PBEsol run on AlB2N2P [I-4m2] finished: elastic stiffness c13 = 136.7 GPa, elastic stiffness c33 = 397.9 GPa, elastic stiffness c44 = 198.4 GPa, VRH Poisson's ratio = 0.195, empirical-model Hv = 25.03 GPa, polycrystalline longitudinal elastic wave velocity v_l = 11.70 km/s